the first transition state in the aqueous cleavage of the Ta-O bond of TaO(OH)2-OTaO(OH)2 (a cluster model of Ta2O5) by two HF, 3 further explicit waters, etchant at 1 mol/L, its parts already together, a path on which the metal first binds the new group; at this point: Ta-F forms and H transfer by ωB97M-V/SMD//B3LYP-D4 => Ta(central)–O(leaving) Wiberg index 0.74
ordered Hf$_{0.5}$Zr$_{0.5}$O$_2$ (space group Pc, #7), cobalt substituting for hafnium, polar orthorhombic phase, Hf and Zr in alternate (001) planes, charge -1, spin 2, about C1 symmetry, nucleus: Hf with 7 O at 2.02 to 2.31 Å, 3.7 Å from the atom with the most spin by DD-PBE0 on HSE06 geometries (remark: hardly checked against measurements for such a metal; the isotropic part lacks core polarization) => Hf-177 isotropic HFCC 2.25 MHz, ¹⁷⁷Hf anisotropic hyperfine parameter b (A∥ = a + 2b) 0.43 MHz
amorphous Al2O3 on amorphous SiO2, O atom (bonded to 1 Si at 1.66 Å and 2 Al at 1.79 to 1.93 Å; 3.3 Å from the defect's centre; 0.2 Å into the amorphous Al2O3 from the interface) at an O vacancy with added 2 H (charge 0; 0.8 Å into the amorphous Al2O3 from the interface) in a stack by r2SCAN ΔSCF on HSE06 geometries (remark: atoms' shifts narrowly missed their lab check; one small model of the interface) => O 1s core-level shift relative to the same atom in the defect-free structure -0.24 eV
gaseous Sn(OH)(acac), name: (acetylacetonato)(hydroxo)tin by G0W0@ωB97X-D3(BJ)//ωB97X-D3(BJ) (remark: not checked against measurements) => vertical ionization energy from occupied level 2 (counted from the HOMO, degenerate levels as one) 9.3 eV, vertical ionization energy from occupied level 3 (counted from the HOMO, degenerate levels as one) 10.3 eV, vertical ionization energy from occupied level 4 (counted from the HOMO, degenerate levels as one) 10.7 eV, vertical ionization energy from occupied level 5 (counted from the HOMO, degenerate levels as one) 11.1 eV, vertical ionization energy from occupied level 6 (counted from the HOMO, degenerate levels as one) 12.4 eV, vertical ionization energy from occupied level 7 (counted from the HOMO, degenerate levels as one) 12.9 eV
V_GaH_2 near the interface of amorphous Al$_2$O$_3$ on amorphous InGaZnO$_4$, z = 2.2 Å into amorphous InGaZnO$_4$, with z = 0 at interface 1 by HISS (remark: one site in one model; a metastable level in HSE06; includes a wider rearrangement of the stack; the same calculation in HSE06 missed its lab check) => (+3/+2) charge transition level above the a-InGaZnO$_4$ VBM 1.69 eV, (+2/+1) charge transition level above the a-InGaZnO$_4$ VBM 1.24 eV
clean Ir(111), band of the antisymmetric Ge-H stretch of GeH3 bonded to Ir (one mode per cell) at the reacting site after the step GeH4 → GeH3* + H*, supercell cross-section 1.0 nm² by r2SCAN+rVV10 (remark: the product may have lower forms) => mean bond length ⟨r⟩ of the stretching bonds 1.535 angstrom, bond-parallel Cartesian force constant k$_∥$ between the two bonded atoms 15.0 eV/Å²
bare Ge(100), with buckled dimers (p(2×2)), Ga atom (bonded to 3 C, and to Ge of the surface) of intact adsorbed GaEt3, coverage 0.78 per nm² by r2SCAN+rVV10 (remark: at best metastable, as a reacted form is lower) => smallest bond length d(Ga–C) 1.98 angstrom, maximum Ga–C bond length 2.07 angstrom, Ga–Ge bond length to the surface 2.62 angstrom, height h above the top non-H atom of the adsorbate-free slab 1.9 angstrom
amorphous SiO2 on amorphous InGaZnO4 (model 2), O atom (bonded to 1 H at 0.98 Å and 1 Si at 1.66 Å with an angle of 115°; bonded to the added H; 0.4 Å into the amorphous InGaZnO4 from the interface) at an O vacancy with added 2 H (charge +4; 0.2 Å into the amorphous SiO2 from the interface) in a stack by HSE06 ΔSCF (remark: atoms' shifts narrowly missed their lab check; one small model of the interface; atoms move off their sites; the passivant doesn't stay bonded at the defect) => O 1s BE shift (reference: mean peak position inside the amorphous InGaZnO$_4$, defect absent) 4.14 eV
C (space group Fd-3m), S on C's site next to interstitial H, net spin 0 μB at charge +1 and 1 μB at charge 0 by HISS (remark: this method missed its lab check) => (+/0) donor level above the valence band 4.53 eV, (+/0) donor level below the conduction band 1.49 eV
rutile TiO$_2$ (space group P4$_2$/mnm, #136), magnesium–magnesium complex (Mg$_\text{Ti}$–Mg$_\text{Ti}$), charge -1, spin 1/2, about C1 symmetry, nucleus: Mg with 6 O at 1.90 to 2.07 Å, part of the defect, 2.07 Å from the atom with the most spin by r2SCAN on HSE06 geometries (remark: this charge is never the stable one) => net spin within the atom's Voronoi cell -0.001 electrons
(Si, Sn) co-doped monoclinic ZrO$_2$ (P21/c) with 3.12% Si and 3.12% Sn on the cation sites, cell and ions relaxed to zero stress, single Zr$_{30}$SiSnO$_{64}$ SQS cell by r2SCAN+rVV10 => mean Si charge state from Bader partitioning, positive for electron loss 3.29 e, mean Zr charge state from Bader partitioning, positive for electron loss 2.68 e, mean Sn charge state from Bader partitioning, positive for electron loss 2.60 e, mean O charge state from Bader partitioning, positive for electron loss -1.35 e
thermal ALD, film: WSi$_2$, starting surface: tetragonal WSi$_2$(112), Si-terminated, pulse sequence: WF$_6$, SiH$_2$Cl$_2$, doses: 10 Pa for 2 s then 100 Pa for 10 s, with 5 s purges by a mean-field microkinetic model on RPBE//rev-vdW-DF2 (worse than guessing on published processes) (remark: this model missed its lab check; some by-products' volatility is assumed; saturation is unsure, as dense layers rebuild the surface; no growth of WSi2; that may be false, as this functional puts deposition too far uphill) => net GPC (Si, 200 °C) -0.0065 atoms/nm²
CH$_3$CHCHCH$_2$* → CH$_2$CHCHCH$_2$* + H* on Rh(100) by RPBE//rev-vdW-DF2 => activation energy from the adsorbed reactant 0.46 eV
reaction Al(CH3CH(CH2)CH3)3Cl* → Al(CH3CH(CH2)CH3)3* + Cl* on Al/Cu-terminated θ-CuAl2(101) by RPBE//rev-vdW-DF2 => activation energy from the adsorbed reactant 0.53 eV
tetragonal perovskite TiPbO$_3$, iridium substituting for lead by r2SCAN with HSE06 band edges (remark: spin-orbit coupling matters here, and is left out; less sure for a partly filled d or f shell; the host's gap is unsure) => (3+/2+) triple donor level above the valence band 0.36 eV, (3+/2+) triple donor level below the conduction band 2.69 eV, (2+/+) double donor level above the valence band 0.67 eV, (2+/+) double donor level below the conduction band 2.38 eV, (+/0) donor level above the valence band 1.00 eV, (+/0) donor level below the conduction band 2.06 eV
ionization equilibrium [LaF$_2$(H$_2$O)$_6$]⁺ ⇌ H⁺ + [LaF$_2$(OH)(H$_2$O)$_4$] + H$_2$O in aqueous media by ωB97M-V/SMD//B3LYP-D4 with 12 explicit outer waters (remark: this method missed its lab check; the method's mean absolute error on like measurements is 1.6 log units) => acid dissociation exponent at 25 °C 12.3, standard Gibbs free energy of reaction at 25 °C 70.1 kJ mol⁻¹
m-ZrO$_2$, nitrogen–chlorine complex (N$_\text{O}$–Cl$_\text{O}$), charge -1, spin 1/2, on the O site with 4 Zr at a mean 2.21 Å and the O site with 3 Zr at a mean 2.09 Å, about C1 symmetry, nucleus: Zr with 7 O at 2.04 to 2.31 Å, 3.27 Å from the atom with the most spin by PBEsol on HSE06 geometries (remark: not checked against measurements) => quadrupolar coupling constant of ⁹¹Zr -19.3 MHz
gas-phase reaction CoCp(CO)2 + SiH(OSiH3)3 → CoH(CO)2 + Si(OSiH3)3(cyclo[CHCHCHCHCH]), second reactant: a molecular model of a hydride; surface modeled: silica by PBE0-D3(BJ)//ωB97X-D3(BJ) (remark: not checked against measurements; the saddle lies below the separated products) => Δ‡H at 298 K (triplet PES, referenced to separated reactants) 123.9 kJ mol⁻¹
Si0.5Ge0.5(100)-(2×1), with one Cl on each dimer atom, etch step (*Si)SiCl3 + *Ge-Cl → *Si-*Ge + SiCl4(g), where the two that stay were already bonded before the step (SiCl4 leaving, with a neighbour's Cl; once the site has reacted with 2 Cl2), at the Si that starts bonded to Cl at 2.05, Cl at 2.05, Cl at 2.06 and Si at 2.46 Å, whose 2.46 Å bond breaks, 1.22 nm² cell by r2SCAN+rVV10 (remark: this method missed its lab check on desorption; includes a rearrangement after desorption; includes the strain of a crowded layer; may include the relief of strain in an etched pit; one random arrangement of the alloy) => E$_{des}$ of the gaseous product -0.23 eV
Si, tellurium on a lattice site, uncharged defects, concentration 1×10^20 cm^-3 by PBEsol (partly with r2SCAN force constants) + T-matrix and Boltzmann transport (remark: the same calculation in r2SCAN missed its lab check; rough, as its electronic state depends on the k-points; sensitive to a small gap between the defect's levels) => average inverse relaxation time for phonon-defect scattering at 1 THz 1.1 ns⁻¹, average inverse relaxation time for phonon-defect scattering at 1.5 THz 14 ns⁻¹, average inverse relaxation time for phonon-defect scattering at 2 THz 460 ns⁻¹, average inverse relaxation time for phonon-defect scattering at 3 THz 99 ns⁻¹, average inverse relaxation time for phonon-defect scattering at 4 THz 100 ns⁻¹, average inverse relaxation time for phonon-defect scattering at 6 THz 130 ns⁻¹
amorphous In-Zn-O with In:Zn = 1:5, O atom (bonded to 1 In and 3 Zn; 2.70 Å from the defect) at interstitial H (charge +1; as a hydroxyl; nearest metals Zn at 2.2 Å, Zn at 2.4 Å, Zn at 2.4 Å, Zn at 2.7 Å and In at 2.7 Å) by LAK on r2SCAN geometries (remark: such values missed their lab check; a learned potential made the glass; includes a lasting rearrangement of the glass) => ¹⁷O C_Q -2.92 MHz
α-cristobalite SiO$_2$(101) with 4.9 Q³ silanols/nm², N atom (in C10H26MoN3O; bonded to 2 C and Mo) of the adsorbed product of the step O-Mo(NtBu)2(NMe2)* + H2O → O-Mo(NtBu)(NHtBu)(NMe2)(OH)* (earlier: Mo(NtBu)2(NMe2)2 binds at O-H and loses NMe2 as HNMe2), adsorbed at a surface density of 0.61 × 10¹⁴ per cm² by PBEsol ΔSCF on r2SCAN+rVV10 geometries (remark: its lab check passed, but had no case like this; the product may have lower forms) => binding energy E$_b$ of the nitrogen 1s level with respect to the vacuum level of the surface without adsorbates (calibrated to one measured line) 404.35 eV
near-interface H_i at the GaN(0001)/HfO$_2$ interface, 2.5 Å into GaN, measured from its Ga-face (0001) junction with HfO$_2$ (interface 1), N coordination 1 at defect charge +1, Ga coordination 3 at defect charge -1 by r2SCAN meta-GGA (remark: one site in one model; one charge is only metastable; the same calculation in HSE06 missed its lab check) => +1/0 trap level above the GaN valence band edge 3.11 eV
amorphous In-Zn-O with In:Zn = 1:2, O atom (bonded to 2 In and 1 Zn at 1.95 to 2.10 Å), quenched structure 7, no defects by r2SCAN meta-GGA (remark: such values missed their lab check; a learned potential made the glass) => ¹⁷O C_Q 4.86 MHz, EFG tensor asymmetry 0.75